GAM predicts that Cl substituting for P (3-fold site) in Y2Ni12P7 (space group P-6) (1 in 14) (remark: doubtful: it includes the strain energy of another functional's geometry) has a substitution energy of 1.75 eV.

SG4 predicts that cadmium at the antimony position in cubic InCu4Sb (space group F-43m) (site fraction 1/4) (remark: doubtful) has a substitution energy of -0.43 eV.

r2SCAN gives manganese at the aluminum position in cubic double perovskite strontium aluminum tantalate (site fraction 1/4) a substitution energy of 3.64 eV.

PBEsol gives ruthenium at the iron position (site 1 of 4) in tetragonal Pt2CoFe9 (space group P4/mmm) (site fraction 1/18) a substitution energy of 0.89 eV.

HSE06 predicts that Nb substituting for Ag in Ag (space group Fm-3m) (1 in 27) (remark: doubtful) has a substitution energy of 2.53 eV.

PBEsol gives zirconium at the tantalum position in D022 tantalum trialuminide (space group I4/mmm) (site fraction 1/9) a substitution energy of -0.60 eV.

PBEsol predicts that germanium at the carbon position in orthorhombic LuB2C (space group Pbam) (site fraction 1/8) has a substitution energy of 3.74 eV.

r2SCAN gives tantalum at the zirconium position (site 2 of 3) in trigonal ordered Hf0.625Zr0.375C (space group P3m1) (site fraction 1/9) a substitution energy of 0.56 eV.